Simulation summary

Formula; Symmetry; Case; Method; Remark; Electron effective mass [electron masses]
SbI3F8; #2; -; PBE+D3(BJ); doubtful; 1.98
Ga2AlPAs2; #1; -; DFT (PBEsol); -; 0.10
GaInS2; #160; sheet, N = 4 layers; PBE+D3(BJ); -; 0.21
GaAl4P4Sb; #8; -; DFT (PBE); doubtful; 0.35